Task: estimate the PBEsol result for antiperovskite SnSr$_{3}$O in Pm$\bar{3}$m, no. 221.
Answer: lowest optical phonon frequency at Γ (imaginary shown as negative) 85.50 cm-1